Computed values

At the rev-vdW-DF2 level, the band of the Mo-O stretch of O bonded to Mo and Si (mixed with the Si-O stretch of O bonded to Mo and Si; one mode per cell) at the reacting site after the step O-MoCl4* + SiH4 → O-MoHCl3* + SiH3Cl (earlier: MoCl5 binds at O-H and loses Cl as HCl) on α-cristobalite SiO$_2$(101) with a single-silanol density of 4.9 nm⁻² (simulation cell of 1.6 nm²) (remark: not checked against measurements; the product may have lower forms) shows an infrared intensity (per cell, field normal to the surface) of 450 km/mol.